When Mg2Mo3O8 (P63mc) is calculated with PBEsol+DMFT (remark: doubtful: a label or description may not fit the structure that was computed), the largest screened d-shell local moment in the paramagnetic phase is 0.056 μB and the largest instantaneous d-shell magnetic moment is 1.578 μB.

We ran PBEsol on Ag2ZnSiTe4 (Fmm2) and found that its volume per atom is 29.1 Å^3/atom.